| Formula | System | Functional | Remark | Result |
|---|---|---|---|---|
| otherwise H-terminated Al0.25Ga0.75N(0001) | reaction CH3* + H* → CH4(g) (recombinative desorption) at two neighbouring top atoms (Ga-CH3 and Ga-H), fractional H surface coverage 0.75, slab supercell with 1.04 nm² surface area per side | transition-state theory on HSE06-D3(BJ)//r2SCAN+rVV10 | r2SCAN+rVV10 missed its lab check on barriers; one random arrangement of the alloy | base-10 logarithm of the barrier-crossing rate constant in s⁻¹ at 700 °C -0.3; base-10 logarithm of the barrier-crossing rate constant in s⁻¹ at 900 °C 2.0; base-10 logarithm of the barrier-crossing rate constant in s⁻¹ at 1100 °C 3.6 |
| Zr on W's site in free-standing monolayer 2H-WSe2 | - | r2SCAN+rVV10 | - | equilibrium charge state at midgap -1 e |
| bare Ru(0001) surface | surface Ru atom (bonded to H and 9 Ru, and to C of the adsorbate; level with the adsorbate-free surface's top heavy atom) beside reacted thiophene (rearranged), coverage 0.99 × 10¹⁴ cm⁻² | PBEsol ΔSCF on r2SCAN+rVV10 geometries | its lab check passed, but had no case like this; other products may be lower | Fermi-referenced Ru 3d5/2 XPS binding energy calibrated to a single measured peak 279.82 eV; Ru 3d5/2 chemical shift referenced to the substrate's own Ru 3d5/2 line -0.17 eV |
| CH4 adsorbed on monolayer WS2 (freestanding) | associative (non-dissociative) adsorption at 0.72 nm⁻² | ωB97M-V//r2SCAN+rVV10 | not checked against measurements | adsorbate binding energy E_b (more negative = stronger binding) -0.14 eV |